Fr4PtS (space group P4/mmm, #123); r²SCAN; enthalpy of formation: -0.58 eV/atom
SrIrPdGaSn (space group P4/nmm, #129); r²SCAN; total DOS at the Fermi energy calculated with SOC: 0.50 per eV per atom